Within r2SCAN+rVV10, initially bare Ge(100), with buckled dimers (p(2×2)), after adsorbing 6.3 HCl per nm² (1.28 nm² cell) (remark: a rebuilt layer, which a real surface needn't reach; from a provisional projection) is found to have a mean ICOHP of the intact back bonds to Ge before the modification (lifted surface Ge bonded to 2 Cl and 1 H of the added atoms) of -4.64 eV and a mean ICOHP of the intact back bonds to Ge after the modification (lifted surface Ge bonded to 2 Cl and 1 H of the added atoms) of -5.10 eV.